DFT results

crystal  system  functional  remark  result
formation of CH3N(CH2)NH2* and H* from (CH3)2NNH2* on the Ru(0001) slab with EtCp preadsorbed at a surface density of 1.9 nm⁻²  slab cell with a surface area of 1.59 nm²  RPBE//rev-vdW-DF2  any barrier to entering the layer is left out  energy of the transition state relative to the gas-phase reactant 1.37 eV
reaction Mo(CH2CHCH2)Cp(CO)2* → Mo(cyclo[CCHCHCHCH])(CH2CHCH2)(CO)2* + H* on Mo(110) precovered with 4.6 H per nm²  slab cell with a surface area of 1.75 nm²  rev-vdW-DF2  this method missed its lab check on clean surfaces' barriers; the barrier may be far too high, as the path may not begin at the reactant's lowest pose  energy of the transition state relative to the gas-phase reactant -4.04 eV; energy of the transition state less that on the clean surface, both relative to the gas 0.18 eV